Calculated properties

According to HSE06 (relaxed in HSE06), an O vacancy holding one H in amorphous In-Sn oxide (In:Sn = 9:1) (site mean, EF set to the CBM, μ values = ½E(O2) and ½E(H2)) (remark: a learned potential made the glass; not checked against measurements; some of its traps are shallow in r2SCAN, and may ionise in a larger cell; at some sites another trap is over 1 eV lower) has a defect formation energy E^f[X^q] for q = -1 of 5.47 eV. At the DFT (PBEsol) level, randomly placed Ga atoms on W sites in W (Im-3m) (12.0 per 100 lattice sites) shows a g(EF), electronic density of states per atom at the Fermi level of 0.47 states/(eV atom). According to r2SCAN meta-GGA, a Pt substitutional paired with an interstitial F atom in Si (spin magnetic moments of 0 and 1 μB in charge states +1 and 0, respectively, metastable in charge state +1) (remark: from an extrapolated curve; such barriers missed their lab check, and real ones can be far lower) has a classical electron capture barrier at charge +1 from the configuration coordinate diagram of 0.22 eV and a classical thermal barrier for hole capture from the 1D configuration-coordinate model, starting charge state 0 of 0.32 eV. According to HISS + one-dimensional multiphonon theory with HSE06 coupling, Li substituting for Ga paired with an interstitial H atom in β-Ga2O3 (C2/m) (gallium site having 4 oxygen neighbours, mean distance 1.84 Å, excess of spin-up over spin-down worth 2 μB at charge +1 and 1 μB at charge 0) (remark: the host also self-traps holes; from an extrapolated curve; such values missed their lab check badly, and real capture can be far faster) has a hole capture cross-section σp at 300 K via direct multiphonon emission, defect charge q = 0 before capture of 2.6e-15 cm². At the r2SCAN meta-GGA level, an O atom (bonded to 2 In and 2 Zn at 2.00 to 2.34 Å) in amorphous phase of In-Ga-Zn-O with 5:1:6 cation stoichiometry (quenched sample no. 6, free of defects) (remark: such values missed their lab check; a learned potential made the glass; the sign means little, as η is near 1) shows an oxygen-17 quadrupolar coupling C_Q of -2.69 MHz and a quadrupole asymmetry parameter η of 0.98. According to HSE06 on r2SCAN geometries, an O atom (bonded to 2 In and 2 Zn; 3.31 Å from the defect) at interstitial H (charge -1; as a hydroxyl; nearest metals Zn at 2.5 Å, Zn at 2.5 Å, Zn at 2.7 Å, Ga at 2.8 Å and In at 3.1 Å) in amorphous phase of In-Ga-Zn-O with 1:1:2 cation stoichiometry (remark: such values missed their lab check; a learned potential made the glass; it may ionize in a larger cell; metals trap two of the electrons, and in HSE06 such forms are almost never as stable as charge +1; includes a lasting rearrangement of the glass) has an oxygen-17 quadrupolar coupling C_Q of 3.57 MHz. At the r2SCAN meta-GGA level, an O atom (bonded to 1 In and 2 Ga; 3.29 Å from the defect) at interstitial H (charge -1; as a hydroxyl; nearest metals In at 2.6 Å, In at 2.6 Å, Ga at 2.7 Å, In at 2.7 Å and Ga at 3.0 Å) in amorphous phase of In-Ga-Zn-O with 3:2:1 cation stoichiometry (remark: not checked against measurements; a learned potential made the glass; it may ionize in a larger cell; metals trap two of the electrons, and in HSE06 such forms are almost never as stable as charge +1; without the cell's charged background, about 0.2 eV higher per unit of positive charge; with the core hole its sign may differ) shows an initial-state O 1s core-level shift (CLS) from the mean O binding energy in the defect-free film of 0.32 eV and an initial-state ΔBE(O 1s) vs. the same atom without the defect of -0.07 eV. At the r2SCAN (VASP) level, Cu interstitial at the (111) CTB in BP (F-43m) (rotation twin, q = +1) (remark: not checked against measurements; uncertain by about 0.005 eV from the potential step across the fault) shows a minimum segregation energy over sites in the planar fault, for the side of the polar fault on which the defect has the lower energy, negative if bound to the fault of 0.037 eV and a minimum segregation energy over sites near the planar fault, for the side of the polar fault on which the defect has the lower energy, negative if bound to the fault of -0.001 eV. At the PBEsol on HSE06 geometries level, P on Si's site next to Ti on Hf's site in HfSiO4 (I41/amd) (charge -3, spin 1, about C1 symmetry, nucleus: Si with 4 O at 1.60 to 1.63 Å, 3.49 Å from the atom with the most spin) shows a local spin population from Voronoi analysis of 0.008 electrons. At the optB88-vdW//rev-vdW-DF2 level, Al(C2H5)3Cl_ads + Cu_ads → Al(C2H5)2Cl_ads + Cu(C2H5)_ads on the θ-CuAl2(101) surface terminated by both Al and Cu (remark: the same calculation in rev-vdW-DF2 missed its lab check; only an estimate, as no saddle converged) shows an activation barrier from reactants adsorbed at infinite separation of 0.31 eV. According to r2SCAN+rVV10, tetragonal (P42/nmc) Hf0.5Zr0.5O2 with Sr on 6.25% of the cation sites and Nb on 12.5% of the cation sites (stress-free, one quasi-random Hf13Zr13Nb4Sr2O64 cell) (remark: not checked against measurements; the tetragonal cell is distorted, and is tetragonal only on average) has a mean optical dielectric constant of 4.92. At the ωB97X-D3(BJ) level, the gas-phase ligand-exchange reaction InF3 + SnCl4 → InClF2 + SnCl3F shows an entropy of reaction at 298 K and 1 bar of 20.4 J/(mol K) and a ΔZPE_rxn of 0.5 kJ mol⁻¹. According to r2SCAN on r2SCAN+rVV10 geometries, a surface O atom (bonded to Hf, and to O of the adsorbate; 0.1 Å below the adsorbate-free surface's top heavy atom) beside intact adsorbed RuO4 on pristine monoclinic HfO2(001) (surface concentration Γ = 0.95 nm⁻²) (remark: the surface is metastable, as it has a lower form; a bond of the surface opens; less sure, as electrons probably drifted into a level that the hole pulls down) has a Bader charge on O in the core-hole state, including the charge of the hole of -0.35 e. At the transition-state theory on r2SCAN+rVV10 level, the reaction MoCl5 → MoCl4* + Cl* (dissociative adsorption) on clean Pd(111) (slab model with a 1.05 nm² lateral cell) (remark: this method missed its lab check on barriers; r2SCAN+rVV10's magnetism here may be an artefact) shows a log10 of the rate coefficient in s⁻¹ for crossing the barrier out of the adsorbed state at 100 °C of 11.0, a log10 of the rate coefficient in s⁻¹ for crossing the barrier out of the adsorbed state at 200 °C of 11.4, a log10 of the rate coefficient in s⁻¹ for crossing the barrier out of the adsorbed state at 300 °C of 11.7 and a log10 of the rate coefficient in s⁻¹ for crossing the barrier out of the adsorbed state at 400 °C of 11.9. According to LAK on r2SCAN geometries, F_O-doped MgZnO2 (Pmc2_1, 1.56% of O sites, 6.6×10^20 cm^-3) (ordered alloy, periodic array of neutral dopants, site beside 2 Mg and 2 Zn, at the undoped r2SCAN lattice, site symmetry m, no spin-orbit coupling) (remark: the same calculation in HSE06 missed its lab check; another form is close in energy, and other methods may prefer it) has a calculated doped-minus-undoped band gap difference using the host-like band edges of -0.060 eV. At the r2SCAN meta-GGA level, Ga substituting for In paired with Hf substituting for In in bixbyite In2O3 (charge +1, on the In site with 6 O at 2.18 Å and the In site with 6 O at 2.13 to 2.23 Å, atom: Ga with 6 O at 2.03 to 2.13 Å, part of the defect) shows a ground-state q_Bader(Ga) of 1.96 e. At the HSE06 on r2SCAN geometries level, an H atom (of a hydroxyl; nearest O at 0.997 and 1.71 Å; its O has Ga at 1.86 Å (which has 5 O), Ga at 1.94 Å (5 O)) at interstitial H (charge +1; as a hydroxyl; nearest metals Ga at 2.3 Å, Ga at 2.3 Å, Ga at 2.5 Å, Ga at 3.3 Å and Ga at 3.3 Å) in a-GaZnO (Ga:Zn = 5:1) (remark: such values missed their lab check, which had only other elements; a learned potential made the glass) shows a nuclear quadrupole coupling constant C_Q of ²H of 0.198 MHz and a quadrupole asymmetry parameter η of 0.18. At the r2SCAN meta-GGA level, Sn at the Σ7 (321)[-111] symmetric tilt grain boundary in fcc Ir (substituting for Ir, 1.21 solute atoms per nm²) shows a shortest Sn-Ir contact of 2.57 Å, a Bader charge of the Sn solute of 1.14 e and a normal expansion relative to the clean grain boundary of 0.06 Å. At the HISS + one-dimensional multiphonon theory with HSE06 coupling level, Sb on In's site in zinc-blende InP (F-43m) (net spin 0 μB at charge +2 and 1 μB at charge +1) (remark: other routes probably dominate; depends on where the coupling is taken; such values missed their lab check badly, and real capture can be far faster) shows a hole capture cross-section σp at 300 K via direct multiphonon emission, defect charge q = +1 before capture of 2.1e-24 cm². At the LAK on r2SCAN geometries level, an O atom (neighbours Ga at 1.85 Å (which has 4 O), Zn at 1.91 Å (3 O), Ga at 1.92 Å (3 O); 3.11 Å from the defect) at an O vacancy with two H 3.0 Å away (charge +1; as H2; the missing O was bonded to 1 Ga and 2 Zn; the metals nearest to the vacant site are Ga at 1.8 Å, Zn at 2.6 Å, Zn at 2.8 Å, In at 3.1 Å and Ga at 3.7 Å) in underdense amorphous InGaZnO4 of density 4.75 g/cm³ (remark: a learned potential made the glass; the structure isn't a minimum in HSE06; this form is never the stable one in HSE06) shows a spin-up minus spin-down s-electron count in the atomic PAW sphere of 0.011 electrons and a p-orbital spin population in the atom's PAW sphere of 0.070 electrons. According to r2SCAN meta-GGA, an O atom (bonded to 2 In and 1 Zn; to 2 In and 2 Zn without the defect; 3.99 Å from the defect) at an O vacancy (charge +2; the missing O was bonded to 1 In and 3 Zn; nearest metals Zn at 1.9 Å, Zn at 2.3 Å, In at 2.3 Å, Zn at 2.6 Å and Zn at 2.9 Å) in a-InZnO (In:Zn = 1:2) (remark: such values missed their lab check; a learned potential made the glass) has an oxygen-17 quadrupolar coupling C_Q of 3.60 MHz and a quadrupole asymmetry parameter η of 0.35. At the r2SCAN on HSE06 geometries level, Mg substituting for Si paired with P substituting for C in 4H-SiC (4H polytype, charge +2, spin 3/2, on the quasi-cubic site of C and the quasi-cubic site of Si, about C3v symmetry, nucleus: Mg with 4 C at 2.09 to 2.36 Å and 1 P at 2.39 Å, part of the defect, 2.09 Å from the atom with the most spin) shows a magnesium-25 quadrupole coupling constant eQV_zz/h of 2.44 MHz and a local spin population from Voronoi analysis of 0.134 electrons. At the r2SCAN meta-GGA level, cleavage fracture on (211) planes in ScN (Fm-3m) (interlayer spacing 0.92 Å at the cut, mixed Sc/N termination on both faces) shows a rigid decohesion energy at an opening of 1.05 Å of 4.475 J m-2, a rigid decohesion energy at an opening of 1.4 Å of 6.017 J m-2, a rigid decohesion energy at an opening of 1.9 Å of 7.595 J m-2, a rigid decohesion energy at an opening of 2.6 Å of 8.650 J m-2, a rigid decohesion energy at an opening of 3.6 Å of 9.120 J m-2 and an energy per unit area to pull the two halves far apart without relaxation of 9.297 J m-2. According to rev-vdW-DF2, subsurface N interstitial in Si-terminated h-MoSi2(10-11) (N adlayer at 9.8 at./nm² (7 at./cell), most weakly held atom buried at its energetically preferred site no more than 2.15 Å down, rest of the layer still on the surface) (remark: the layer reconstructs the surface, and other reconstructions may be lower; a whole plane shifted sideways, so it may depend on the slab's size) has a N vibrational frequency (lowest of three modes, frozen lattice) of 381 cm⁻¹, a middle of the three vibrational frequencies of N (host atoms fixed) of 571 cm⁻¹ and a N vibrational frequency (highest of three modes, frozen lattice) of 694 cm⁻¹.